Calculated properties

| compound | space group | system | functional | remark | result |
|---|---|---|---|---|---|
| SnF2 | Fm-3m | (111) surface, 6.7 Å film | SevenNet-l3i5 (machine-learned potential) | - | surface energy per unit area -0.01 J/m^2 |
| CuNiSeTe(11-20) surface | R3m | 3.7 Å thick | BLYP | - | workfunction 4.23 eV |
| Al2BN3 | Cmc21 | - | PBEsol | - | average distance from B to its 4 nearest neighbors 1.604 Å |
| CoRh(11-20) surface | R-3m | 5.2 Å thick | r2SCAN | doubtful: it includes the strain energy of another functional's geometry | surface energy per unit area 2.27 J/m^2 |
| MoN2Ti | Pmm2 | neutral Mo-on-Ti antisite, supercell size: 32 atoms | LDA | - | density of states within about 0.4 eV of the Fermi energy 0.203 states/eV per atom |
| AlKTe2(1 0 1) surface | I4/mcm | 8.0 Å thick | PET-MAD-S 1.6 (machine-learned potential) | - | surface energy per unit area 0.36 J/m^2 |
| ISbTe2 | Pmma | - | PET-MAD-S 1.6 (machine-learned potential) | - | atomic volume 37.7 A^3/atom |
| ClFLi2(1 1 0) surface | P4/mmm | 16.5 Å thick | LDA | - | surface energy per unit area -0.18 J/m^2 |